r²SCAN+rVV10 run on hydroxylated α-Al2O3(1-102), with 4.1 terminal OH and 4.1 bridging OH per nm², after replacing 5.8 OH per nm² by F, 1.22 nm² supercell (remark: a rebuilt layer, which a real surface needn't reach; from a provisional projection; the starting surface has a lower form) finished: initial-state average ICOHP of the back bonds to O left unbroken, for surface Al that gains 1 added F neighbors = -4.54 eV, bond-averaged ICOHP for intact back bonds from surface Al with 1 added F to neighboring O, after modification = -4.99 eV
r²SCAN+rVV10 run on initially bare α-MoO3(010), after adsorbing 7.0 HCl per nm², 1.29 nm² cell (remark: a rebuilt layer, which a real surface needn't reach; from a provisional projection; the slab may be too thin) finished: average ICOHP of the intact Mo–O back bonds before surface modification (lifted surface Mo bonded to 1 added Cl) = -5.71 eV, average ICOHP(Mo–O) after modification over the back bonds that remain intact for a lifted surface Mo bound to 1 added Cl = -6.60 eV
r²SCAN+rVV10 run on initially clean hexagonal La2O3(0001) slab in which 3.3 O nm⁻² have each been replaced by 2 F, 1.20 nm² supercell (remark: a rebuilt layer, which a real surface needn't reach; from a provisional projection) finished: initial-state average ICOHP of the back bonds to O left unbroken, for surface La that gains 3 added F neighbors = -2.75 eV, bond-averaged ICOHP for intact back bonds from surface La with 3 added F to neighboring O, after modification = -4.33 eV
r²SCAN+rVV10 run on hydroxylated, reconstructed tetragonal SrTiO3(001) with a SrO termination, twofold Sr-bridging OH and lattice OH, after adsorbing 6.6 HCl per nm², 1.21 nm² supercell (remark: a rebuilt layer, which a real surface needn't reach; from a provisional projection) finished: average ICOHP of the intact Sr–O back bonds before surface modification (lifted surface Sr bonded to 4 added Cl) = -1.04 eV, average ICOHP(Sr–O) after modification over the back bonds that remain intact for a lifted surface Sr bound to 4 added Cl = -1.09 eV
r²SCAN+rVV10 run on Ir(111)-(2×2)-O (0.25 ML O in fcc hollows) with 23.6 F per nm² adsorbed, 1.02 nm² supercell (remark: a rebuilt layer, which a real surface needn't reach; from a provisional projection) finished: average ICOHP of the intact Ir–O back bonds before surface modification (lifted surface Ir bonded to 4 added F) = -3.44 eV, average ICOHP(Ir–O) after modification over the back bonds that remain intact for a lifted surface Ir bound to 4 added F = -5.86 eV
r²SCAN+rVV10 run on a rearranged form of bare monoclinic ZrO2(001), after adsorbing 16.8 HF per nm², 1.07 nm² cell (remark: a rebuilt layer, which a real surface needn't reach; from a provisional projection) finished: initial-state average ICOHP of the back bonds to O left unbroken, for surface Zr that gains 3 added F neighbors = -4.19 eV, bond-averaged ICOHP for intact back bonds from surface Zr with 3 added F to neighboring O, after modification = -4.14 eV
r²SCAN+rVV10 run on initially bare rutile TiO2(110), after replacing 0.9 O per nm² by S, 1.15 nm² supercell (remark: from a provisional projection; sensitive to the slab's thickness) finished: initial-state average ICOHP of the back bonds to O left unbroken, for surface Ti that gains 1 added S neighbors = -3.78 eV, bond-averaged ICOHP for intact back bonds from surface Ti with 1 added S to neighboring O, after modification = -3.86 eV